tetragonal ordered Ta0.75Nb0.25Ru (I4/mmm) by MACE-MPA-0 (machine-learned potential) → VRH shear modulus G 67.24 GPa, Young's modulus E in the Hill approximation 182.4 GPa, C11 303.0 GPa, C12 178.6 GPa, C13 142.9 GPa, C33 370.6 GPa
trigonal GeSn2SSe2 (P3m1) by r²SCAN+rVV10 → VRH shear modulus G 22.51 GPa, Young's modulus E in the Hill approximation 56.43 GPa, C11 91.48 GPa, C12 24.84 GPa, C13 27.15 GPa
rhombohedral Hg7S2Se5 (R3m) by MACE-MPA-0 (machine-learned potential) → VRH shear modulus G 13.29 GPa, Young's modulus E in the Hill approximation 36.01 GPa, C11 63.87 GPa, C12 31.41 GPa, C13 26.92 GPa, C33 72.21 GPa
trigonal ordered Si0.5Sn0.5 (P-3m1) by PET-OMAD-S (machine-learned potential) → VRH shear modulus G 22.10 GPa, Young's modulus E in the Hill approximation 58.16 GPa, C11 71.96 GPa, C12 33.84 GPa, C13 39.20 GPa, C33 119.6 GPa
trigonal ordered Sc0.25Ga0.25Al0.5N (P3m1) by MACE-MPA-0 (machine-learned potential) → VRH shear modulus G 71.96 GPa, Young's modulus E in the Hill approximation 188.0 GPa, C11 296.9 GPa, C12 109.0 GPa, C13 94.53 GPa, C33 270.7 GPa
monoclinic Ta3W2C5 (C2/m) by PET-OMat-S (machine-learned potential) → VRH shear modulus G 182.9 GPa, Young's modulus E in the Hill approximation 460.4 GPa, Hill-averaged Poisson ratio 0.259, longitudinal wave velocity of the polycrystalline aggregate 6.181 km s⁻¹, S-wave velocity of the polycrystalline material 3.526 km s⁻¹, Debye temperature Θ_D from the average sound velocity 525.2 K
CuPt-ordered In0.5Ga0.5P by PBEsol → VRH shear modulus G 39.92 GPa, Young's modulus E in the Hill approximation 101.4 GPa, C11 131.1 GPa, C12 45.21 GPa, C13 39.83 GPa
NbTi3Si4 (Pmmm) by PET-OMat-S (machine-learned potential) → VRH shear modulus G 54.84 GPa, Young's modulus E in the Hill approximation 145.3 GPa, Hill-averaged Poisson ratio 0.325, longitudinal wave velocity of the polycrystalline aggregate 6.636 km s⁻¹, S-wave velocity of the polycrystalline material 3.378 km s⁻¹, Debye temperature Θ_D from the average sound velocity 456.3 K